First-principles data

Crystal & Symmetry & Case & Theory & Remark & Result & experiment \\
\hline
CdBi2 & P-3m1 & - & vdW-DF2 & - & density of electronic states g(E) within roughly 0.2 eV on either side of the Fermi level 0.335 states/eV per atom; average band velocity magnitude at E$_{F}$ 5.796 10⁵ m/s & - \\
hexagonal FeGe & P6/mmm & - & LDA & - & density of electronic states g(E) within roughly 0.2 eV on either side of the Fermi level 0.890 states/eV per atom; near-E$_{F}$ spin polarization -63.17 %; maximum spin magnetic moment on a single atom 1.241 μ_B & ordered moment = 1.7 μB (hexagonal, for Fe, neutron diffraction) \\
Sr2MnReO6 & Fm-3m & at 8 GPa & PBEsol & doubtful & density of electronic states g(E) within roughly 0.2 eV on either side of the Fermi level 0.296 states/eV per atom; near-E$_{F}$ spin polarization -4.76 %; maximum spin magnetic moment on a single atom 2.503 μ_B & - \\
NbSnO$_{4}$ & Cmmm & - & PBEsol & - & density of electronic states g(E) within roughly 0.2 eV on either side of the Fermi level 0.273 states/eV per atom & - \\